Computed values

HSE06 gives Li2AgAsI6 in R-3 (at 4 GPa) an a of 6.984 Å, a cell parameter along the c axis of 19.76 Å, a mass density of 5.717 g cm⁻³, a mean NN distance of 2.824 Å, a shortest I–X distance (X in the first shell) of 2.805 Å and a d_max from I to its first coordination shell of 2.936 Å.